We ran PET-OMat-S (machine-learned potential) on rhombohedral zirconium copper silicide Zr2Cu3Si (R-3m) and found that its E_form is -0.34 eV/atom.
When Cd2Y (Fd-3m) is calculated with LDA, the E_form is -0.35 eV/atom.
When hexagonal intermetallic SrPtGa (P-6m2) is calculated with WC, the E_form is -0.79 eV/atom.
When cubic magnesium mercury sulfide Mg3HgS4 (P-43m) is calculated with LDA, the E_form is -1.21 eV/atom.
We ran HSE06 on Sn3Ge2Si3 (P3m1) and found that its E_form is 0.19 eV/atom.
We ran SevenNet-l3i5 (machine-learned potential) on orthorhombic intermetallic SrZnPd4 (Cmmm) and found that its E_form is -0.54 eV/atom.
We ran SCAN+rVV10 on orthorhombic yttrium molybdenum nitride YMoN3 (Ama2) and found that its E_form is -1.16 eV/atom.
We ran HSE06 on rhombohedral molybdenum indium carbide Mo2InC (R3m) and found that its E_form is -0.02 eV/atom.
We ran LDA on trigonal indium scandium nitride In5ScN6 (P31m) (remark: doubtful: it includes the strain energy of another functional's geometry) and found that its E_form is -0.50 eV/atom.
When tetragonal Cd5S3Se2 (I-4m2) is calculated with PET-OMat-S (machine-learned potential), the E_form is -0.63 eV/atom.
When tetragonal cadmium zinc oxide CdZn3O4 (P-4m2) is calculated with HSE06, the E_form is -1.38 eV/atom.
When tetragonal intermetallic BaRhIrGa2 (I-4m2) is calculated with SG4, the E_form is -0.53 eV/atom.
When Mg2Cu3Ge (R-3m) is calculated with r²SCAN+SOC, the E_form is -0.18 eV/atom.
When monoclinic Ca4Cl5F3 (Pm) is calculated with WC, the E_form is -3.23 eV/atom.
When rhombohedral titanium niobium boride TiNb2B6 (R-3m) is calculated with RPA@r²SCAN, the E_form is -0.85 eV/atom.
We ran PET-MAD-S 1.6 (machine-learned potential) on RbLi2Sb (R-3m) and found that its E_form is -0.69 eV/atom.
When rhombohedral intermetallic Zr2Ir3In2 (R-3m) is calculated with PBEsol, the E_form is -0.61 eV/atom.
When monoclinic InAl4AsPSb3 (Cm) is calculated with PBEsol, the E_form is -0.21 eV/atom.
We ran r²SCAN+D3(BJ) on ZrSn3Te8 (R-3m) and found that its E_form is -0.33 eV/atom.
When cubic copper phosphide Cu2P (Fm-3m) is calculated with HSE06 (remark: doubtful: it includes the strain energy of another functional's geometry), the E_form is -0.09 eV/atom.
We ran HSE06 on rhombohedral tin germanide Sn3Ge2 (R3m) and found that its E_form is 0.05 eV/atom.
We ran SevenNet-0 (machine-learned potential) on CsLuGaF7 (Amm2) and found that its E_form is -3.21 eV/atom.
We ran HSE06 on tetragonal intermetallic FePdCu2 (P4mm) and found that its E_form is -0.11 eV/atom.
We ran WC on monoclinic zirconium titanium vanadium nitride ZrTiV2N2 (Pm) (remark: doubtful: it includes the strain energy of another functional's geometry) and found that its E_form is -1.32 eV/atom.
When trigonal barium magnesium antimonide Ba2MgSb2 (P-3m1) is calculated with r2SCAN, the E_form is -0.82 eV/atom.
When Ti6PtPd (Pm-3) is calculated with HSE06, the E_form is -0.53 eV/atom.
When orthorhombic intermetallic CaIrAg (Imma) is calculated with LAK (remark: doubtful: it includes the strain energy of another functional's geometry), the E_form is -0.23 eV/atom.
When HgMg3Te2Se2 (Amm2) is calculated with r²SCAN+SOC (remark: doubtful: it includes the strain energy of another functional's geometry), the E_form is -0.98 eV/atom.
We ran PET-OMAD-S (machine-learned potential) on tetragonal intermetallic W5MoAl2 (P-4m2) and found that its E_form is -0.07 eV/atom.
We ran r²SCAN+SOC on tetragonal HfNbCN (I4_1md) and found that its E_form is -1.26 eV/atom.
We ran SCAN+rVV10 on cubic lead fluoride PbF3 (Fm-3m) and found that its E_form is -2.19 eV/atom.
When cubic calcium gallium oxide CaGa2O4 (Fd-3m) is calculated with RPA@r²SCAN, the E_form is -2.41 eV/atom.